Computed values

Mn1 O4 Ti1 in P2/c was studied in PBEsol+U (remark: not the ground state), where its largest local magnetic moment (spin contribution) equals 2.999 μB.